{"compound": "monoclinic GaAlO3", "space_group": "C2/m", "method": "r2SCAN meta-GGA", "average volume per atom [Å^3/atom]": 9.8}